HfZr3O8 (P-4m2, tetragonal), (001) plane strained biaxially by -1.6% | GGA-PBEsol | calculated minimum direct energy gap 4.234 eV